Computed values

1. 2H-AlN, Ta-on-Al substitution (TaAl), charge -1, spin 3/2, about Cs symmetry, nucleus: Al with 4 N at 1.85 to 1.91 Å, 5.25 Å from the atom with the most spin: PBEsol on HSE06 geometries (remark: sensitive to the k-mesh) spin density integrated over the atom's Voronoi cell 0.016 electrons
2. In-Ga-Zn oxide (amorphous, 4:1:1 metal atomic ratio), O atom (of those within 4 Å) whose 1s level changes most at an O vacancy (charge +2): LAK on r²SCAN geometries (remark: such values missed their lab check; a learned potential made the glass; some sites include a lasting rearrangement of the glass) average of abs(C_Q) for oxygen-17 over the 5 sites where it is bound to 3 In 4.77 MHz, average of abs(C_Q) for oxygen-17 over the 6 sites where it is bound to 4 In 2.01 MHz, average absolute quadrupolar coupling constant C_Q of O-17, 4 sites bonded to 1 In, 1 Ga and 1 Zn 4.55 MHz